Calculated properties

| Compound | Symmetry | Method | Result |
|---|---|---|---|
| Gd5 Lu3 O12 | #148 | HSE06 hybrid DFT | calculated least direct gap 5.19 eV; calculated band gap with spin-orbit coupling 5.10 eV |
| Ba2 Hg1 O6 Te1 | #12 | HSE06 hybrid DFT | calculated least direct gap 2.81 eV; calculated band gap with spin-orbit coupling 2.10 eV |
| NASICON Na$_4$Zr$_2$Si$_3$O$_{12}$ | - | HSE06 hybrid DFT | calculated least direct gap 6.10 eV |
| O3 Sn1 Zr1 | #148 | HSE06 hybrid DFT | calculated least direct gap 3.80 eV |